First-principles data

Ba8In2Ge [C2/m] by r²SCAN -> V_zz at the In nucleus -8.87 ×10²¹ V/m², electric field gradient asymmetry η at the indium nucleus 0.56, magnitude of the In quadrupole coupling constant 166 MHz, position of the highest-frequency peak in the indium NQR spectrum 26.9 MHz, V_zz at the Ge nucleus -4.67 ×10²¹ V/m², electric field gradient asymmetry η at the germanium nucleus 0.33
C5H3CuIN3S [#14] by r2SCAN+rVV10 -> V_zz at the Cu nucleus -5.97 ×10²¹ V/m², electric field gradient asymmetry η at the copper nucleus 0.51, magnitude of the Cu quadrupole coupling constant 31.8 MHz, position of the highest-frequency peak in the copper NQR spectrum 16.6 MHz, V_zz at the S nucleus 20.9 ×10²¹ V/m², electric field gradient asymmetry η at the sulfur nucleus 0.21
Cd2IP3 [#15] by r²SCAN -> V_zz at the Cd nucleus -13.1 ×10²¹ V/m², electric field gradient asymmetry η at the cadmium nucleus 0.97, V_zz at the I nucleus -21.3 ×10²¹ V/m², electric field gradient asymmetry η at the iodine nucleus 0.15, magnitude of the I quadrupole coupling constant 355 MHz, position of the highest-frequency peak in the iodine NQR spectrum 106 MHz
Br9LiMn2Tl3 [#164] by r2SCAN+U+rVV10 -> V_zz at the Li nucleus 0.00 ×10²¹ V/m², V_zz at the Mn nucleus 0.33 ×10²¹ V/m², electric field gradient asymmetry η at the manganese nucleus 0.00, magnitude of the Mn quadrupole coupling constant 2.61 MHz, position of the highest-frequency peak in the manganese NQR spectrum 0.782 MHz
PdTi2W [#123] by r²SCAN -> V_zz at the Pd nucleus 8.92 ×10²¹ V/m², electric field gradient asymmetry η at the palladium nucleus 0.00, magnitude of the Pd quadrupole coupling constant 142 MHz, position of the highest-frequency peak in the palladium NQR spectrum 42.7 MHz
B3H12Lu [#226] by r²SCAN -> V_zz at the Lu nucleus 0.00 ×10²¹ V/m², V_zz at the B nucleus 0.01 ×10²¹ V/m², electric field gradient asymmetry η at the boron nucleus 0.00, magnitude of the B quadrupole coupling constant 0.010 MHz, position of the highest-frequency peak in the boron NQR spectrum 0.005 MHz, V_zz at the H nucleus 1.73 ×10²¹ V/m²
BaAg(SeO4)2 [P-1] by r²SCAN -> V_zz at the Se nucleus -2.91 ×10²¹ V/m², electric field gradient asymmetry η at the selenium nucleus 0.77
Y2CoS [Cmcm] by r²SCAN -> V_zz at the Co nucleus 3.42 ×10²¹ V/m², electric field gradient asymmetry η at the cobalt nucleus 0.36, magnitude of the Co quadrupole coupling constant 34.7 MHz, position of the highest-frequency peak in the cobalt NQR spectrum 7.34 MHz, V_zz at the S nucleus -0.86 ×10²¹ V/m², electric field gradient asymmetry η at the sulfur nucleus 0.63
RbAl(SO4)2 [C2/m] by r²SCAN -> V_zz at the Rb nucleus -2.83 ×10²¹ V/m², electric field gradient asymmetry η at the rubidium nucleus 0.55, magnitude of the Rb quadrupole coupling constant 9.12 MHz, position of the highest-frequency peak in the rubidium NQR spectrum 4.79 MHz, V_zz at the Al nucleus 0.46 ×10²¹ V/m², electric field gradient asymmetry η at the aluminum nucleus 0.28
CoHfSc2 [#62] by r²SCAN -> V_zz at the Sc nucleus -2.97 ×10²¹ V/m², electric field gradient asymmetry η at the scandium nucleus 0.64, magnitude of the Sc quadrupole coupling constant 15.8 MHz, position of the highest-frequency peak in the scandium NQR spectrum 3.24 MHz, V_zz at the Hf nucleus -14.4 ×10²¹ V/m², electric field gradient asymmetry η at the hafnium nucleus 0.25
Co3La2NiSi4 [#115] by r²SCAN -> V_zz at the La nucleus -4.43 ×10²¹ V/m², electric field gradient asymmetry η at the lanthanum nucleus 0.13, magnitude of the La quadrupole coupling constant 22.1 MHz, position of the highest-frequency peak in the lanthanum NQR spectrum 4.72 MHz, V_zz at the Ni nucleus -1.98 ×10²¹ V/m², electric field gradient asymmetry η at the nickel nucleus 0.21
MgFeGe2O6 [P21/c] by r2SCAN+U -> V_zz at the Mg nucleus -1.97 ×10²¹ V/m², electric field gradient asymmetry η at the magnesium nucleus 0.11, magnitude of the Mg quadrupole coupling constant 9.48 MHz, position of the highest-frequency peak in the magnesium NQR spectrum 2.84 MHz, V_zz at the Fe nucleus 18.1 ×10²¹ V/m², electric field gradient asymmetry η at the iron nucleus 0.04